Calculations on Cs2Al[B(OH)4](OH)4 (P-4) with r2SCAN meta-GGA yield a formation enthalpy of -1.70 eV atom⁻¹. Calculations on AuCsS2 (#127) with r2SCAN+rVV10 yield a formation enthalpy of -0.71 eV atom⁻¹. Calculations on AlMg2B6 (#191) with r2SCAN meta-GGA yield a formation enthalpy of -0.18 eV atom⁻¹. Calculations on PtK4Te2 (#166) with r2SCAN+rVV10 yield a formation enthalpy of -0.93 eV atom⁻¹. With r2SCAN+rVV10, we obtain for BiZrSbS5 (Cm) a formation enthalpy of -0.85 eV atom⁻¹. With r2SCAN meta-GGA, we obtain for RbSrRh4As4 (Cmmm) a formation enthalpy of -0.77 eV atom⁻¹. With r2SCAN meta-GGA, we obtain for ZnPt2Mg (#123) a formation enthalpy of -0.78 eV atom⁻¹. With r2SCAN meta-GGA, we obtain for CaEr4Sn4Te11 (C2/m) a formation enthalpy of -1.09 eV atom⁻¹. Calculations on NH4IBr2 (#111) with HSE06+D3 yield a formation enthalpy of -0.46 eV atom⁻¹. With r2SCAN meta-GGA, we obtain for Ba2MgMoO6 (Fm-3m) a formation enthalpy of -2.89 eV atom⁻¹. Calculations on NbInCs2S4 (#121) with r2SCAN+rVV10 yield a formation enthalpy of -1.21 eV atom⁻¹. With DFT (PBE), we obtain for PtO (P42/mmc) a formation enthalpy of -0.24 eV atom⁻¹. As measured, it has a formation enthalpy of -71.2 kJ/mol (298 K). With r2SCAN meta-GGA, we obtain for Cd4NaAs3 (#166) a formation enthalpy of -0.31 eV atom⁻¹. With rev-vdW-DF2, we obtain for Cu2Cs2GeS4 (#21) a formation enthalpy of -0.73 eV atom⁻¹. With r2SCAN meta-GGA, we obtain for Th3CO (P3m1) a formation enthalpy of -1.28 eV atom⁻¹. With rev-vdW-DF2, we obtain for Zr2Te3I (#156) a formation enthalpy of -0.87 eV atom⁻¹. Calculations on KNaV2O6 (R-3) with r2SCAN meta-GGA yield a formation enthalpy of -2.44 eV atom⁻¹. With r2SCAN+U, we obtain for TiFeO3 (#9) a formation enthalpy of -2.57 eV atom⁻¹. In the lab, TiFeO3 (ilmenite, R-3) shows a formation enthalpy of -1233.3 kJ/mol (298 K). With r2SCAN meta-GGA, we obtain for V3Y2K3O12 (#230) a formation enthalpy of -2.94 eV atom⁻¹. With r2SCAN meta-GGA, we obtain for Ba2AgF7 (C2/m) a formation enthalpy of -3.00 eV atom⁻¹. Calculations on Pr3LiNa2Cl12 (#143) with r2SCAN+rVV10 yield a formation enthalpy of -2.53 eV atom⁻¹. With r2SCAN meta-GGA, we obtain for PdTbP (#194) a formation enthalpy of -1.40 eV atom⁻¹. With r2SCAN meta-GGA, we obtain for Zr2CuSe4 (#227) a formation enthalpy of -1.30 eV atom⁻¹. With r2SCAN meta-GGA, we obtain for ZnLi2TeSe (#160) a formation enthalpy of -1.06 eV atom⁻¹.